Simulation summary

| crystal | space group | case | method | formation energy per atom [eV atom⁻¹] | measured |
|---|---|---|---|---|---|
| La2ZrSe5 | Pnma | - | r2SCAN | -2.08 | - |
| strontium rhodium silicide (SrRhSi2) | Cmcm | - | r2SCAN | -0.72 | - |
| Gd2Si4CN6 | P21/c | - | r2SCAN | -1.37 | - |
| beryllium tin antimonide (BeSnSb2) | I-42d | non-spin-polarized | r2SCAN+rVV10 | -0.03 | - |
| lanthanum magnesium manganese oxide (La2MgMnO6) | R-3 | - | r2SCAN+U | -3.20 | - |
| titanium niobium aluminum boride (Ti2NbAlB8) | P6/mmm | - | r2SCAN | -0.75 | - |
| copper(I) oxide | P42/mnm | - | r2SCAN | -0.25 | Cu2O (cuprite, Pn-3m): formation enthalpy -168.6 kJ/mol (298 K) |
| Ni27Si36N | Cm | no spin | r2SCAN | -0.37 | - |